DFT results

an unsupported (-111) nanosheet comprising 6 cationic layers of m-ZrO<sub>2</sub> (P21/c) (bare, doped with 1 Sn for Zr per 44 Å² cell, dopants in the outermost cation layer) was studied in LDA on r2SCAN+rVV10 geometries (remark: not checked against measurements), where its solution energy (taking up rutile SnO2 and giving off monoclinic ZrO2) equals 0.143 eV per Sn and its doping-induced shift of the dopant-side vacuum level relative to the far-side vacuum level equals 0.05 eV.